First-principles data

- BaTi6O13 (space group P-1), (111) surface, ending in O over 2 O and Ti: r²SCAN outward relaxation of surface O atoms relative to the slab center 0.02 Å
- orthorhombic Ag2CdGeS4 (space group Pmn21), nitrogen on the sulfur site, Wyckoff position 2a (0, 0.38, 0.87): r2SCAN with HSE06 band edges number of unpaired electrons (q = 0) 1, number of unpaired electrons (q = -1) 0.00
- monoclinic Al4SiO8 (space group C2/m), silicon interstitial, Δμ at the growth limit of lowest defect ΔHf: r2SCAN with HSE06 band edges formation energy in the +4 charge state with the Fermi level at the valence band maximum -8.70 eV, formation energy in the +2 charge state with the Fermi level at the valence band maximum -2.79 eV, formation energy in the +1 charge state with the Fermi level at the valence band maximum 1.97 eV, formation energy in the 0 charge state with the Fermi level at the valence band maximum 5.68 eV, formation energy in the -1 charge state with the Fermi level at the valence band maximum 11.53 eV, formation energy in the -2 charge state with the Fermi level at the valence band maximum 18.01 eV
- cubic Bi12SnO20 (space group I23), fluorine on the oxygen site, Wyckoff position 8c at (0.39, 0.39, 0.39), growth conditions giving the defect its lowest formation energy: r2SCAN with HSE06 band edges formation energy in the +1 charge state with the Fermi level at the valence band maximum -1.90 eV, formation energy in the 0 charge state with the Fermi level at the valence band maximum 1.49 eV, formation energy in the -1 charge state with the Fermi level at the valence band maximum 3.14 eV
- hexagonal NdPt2B (0001) (space group P6222), outermost layer NdPt2, subsurface B: r²SCAN electron work function 3.59 eV
- orthorhombic CaAg2 (011) (space group Imma), outermost layer CaAg, subsurface Ag: r²SCAN surface energy 0.73 J/m2
- monoclinic zirconia, lanthanum on the zirconium site paired with yttrium on the zirconium site: HSE Eb for La(Zr)[0] + Y(Zr)[0] ⇌ (La(Zr)-Y(Zr))[0] (> 0 is attractive) 0.83 eV, Eb for La(Zr)[−] + Y(Zr)[−] ⇌ (La(Zr)-Y(Zr))[2−] (> 0 is attractive) -0.13 eV
- orthorhombic HgCd2S3 (space group Cmc21), excess electron self-trapped as a small polaron: r2SCAN+rVV10 (remark: no self-trapped carrier was found) trapping energy E_trap 0.00 eV